Simulation summary

## m-O2Zr, complex formed by an O monovacancy and Sr incorporated on the Zr sublattice, charge -2, on the O site with 3 Zr at 2.05 to 2.16 Å, atom: O with 2 Zr at 1.96 to 2.06 Å and 1 Sr at 2.30 Å, 2.3 Å from the defect
HSE06 ΔSCF on r2SCAN geometries results
remark: such values missed their lab check
core-level O 1s binding-energy shift (relative to the same site in the perfect crystal): -0.95 eV
core-level O 1s binding-energy shift (relative to the mean over O's sites in the perfect crystal): -1.20 eV

## hydroxylated α-Al2O3(0001), with 15.3 bridging OH per nm², band of the skeletal bend at C bonded to O and Ru (mixed with the skeletal bend at Ru bonded to six C and O; the highest in wavenumber of 3 such; one mode per cell) at the reacting site after the step Ru(dmbd)(CO)3 → Ru(dmbd)(CO)2* + CO (dmbd = 2,3-dimethylbutadiene), 1.4 nm² cell
rev-vdW-DF2 results
remark: such values missed their lab check in r2SCAN+rVV10; the product may have lower forms
harmonic wavenumber: 584 cm-1

## Ga-Zn-O in the amorphous phase (Ga:Zn at. ratio 1:2), Ga atom (neighbours O at 1.85, 1.86 and 1.93 Å; H at 1.54 Å; nearest metal Ga at 3.03 Å; 1.54 Å from the defect) at an O vacancy holding one H (charge -1; as H on metal; the missing O was bonded to 1 Ga and 3 Zn; nearest metals Zn at 1.8 Å, Zn at 1.9 Å, Zn at 1.9 Å, Ga at 2.3 Å and Zn at 3.2 Å)
LAK ΔSCF on r2SCAN geometries results
remark: not checked against measurements; a learned potential made the glass; metals trap two of the electrons, and in HSE06 such forms are almost never as stable as charge +1; without the cell's charged background, about 0.2 eV higher per unit of positive charge
core-level Ga 2p binding-energy shift (relative to its element's mean in the defect-free film): -0.33 eV

## α-cristobalite SiO2(101) surface with 4.9 NH2 groups per nm², etch step (*O)2SiF2 + HF(g) → (*O)SiF3 + *OH (HF breaking the Si-O back bond, with a neighbouring group of the surface as the proton's relay; once the site has reacted with 1 HF), 1.63 nm² cell
r2SCAN+rVV10 results
remark: the surface is metastable, as it has a lower form
zero-point correction to the activation barrier (from the adsorbed state): -0.05 eV
zero-point correction to the transition-state energy (relative to the separated reactants): 0.04 eV
zero-point correction to the adsorption energy before reaction: 0.09 eV
zero-point correction to the reaction energy (from the separated reactants to the product): 0.12 eV

## fragmentation of surface-bound Rh(acac)(CO) into Rh(CO) and acac adsorbates on rhodium (100), acac: acetylacetonate
r2SCAN+rVV10//rev-vdW-DF2 results
remark: the same calculation in rev-vdW-DF2 missed its lab check
activation barrier from the adsorbed reactant: 0.75 eV

## beta-Ga2O3 in C2/m, Zn on Ga's site next to a vacancy of O, charge 0, spin 1/2, on the O site with 3 Ga at a mean 1.91 Å and the Ga site with 6 O at a mean 2.00 Å, about C1 symmetry, nucleus: Zn with 5 O at 1.96 to 2.16 Å, part of the defect, 3.38 Å from the atom with the most spin
hybrid DFT (HSE06) results
remark: this charge is never the stable one; the isotropic part lacks core polarization
principal ⁶⁷Zn hyperfine value (smallest in size): 8.32 MHz
principal ⁶⁷Zn hyperfine value (middle in size): 8.73 MHz
principal ⁶⁷Zn hyperfine value (largest in size): 14.7 MHz

## CdTe in F-43m, interstitial Na atom at the Cd-core interstitial Frank partial, Burgers vector 1/3⟨111⟩, line along ⟨110⟩, fault plane (111), lowest core structure found, one defect per 18.5 Å of line
DFT (r2SCAN) results
remark: this method missed its lab check in Si; the core shifts or is rebuilt, so it depends on the defects' spacing; includes the potential of a charged line, which depends on the cell
binding energy to the dislocation (positive if they attract, Fermi level 0.67 eV above the valence band): 0.52 eV
binding energy to the dislocation (positive if they attract, Fermi level 1.15 eV above the valence band): 0.52 eV

## ordered Hf0.5Zr0.5O2 in Pc, complex formed by Ga incorporated on the Hf sublattice and Al incorporated on the Hf sublattice, polar orthorhombic phase, Hf and Zr in alternate (001) planes, charge -1, spin 1/2, about C1 symmetry, nucleus: O with 1 Ga at 1.90 Å, 1 Zr at 2.16 Å and 1 Hf at 2.22 Å, 2.91 Å from the atom with the most spin
hybrid DFT (HSE06) results
remark: this charge is never the stable one
net p spin on the atom (in its PAW sphere): 0.020 electrons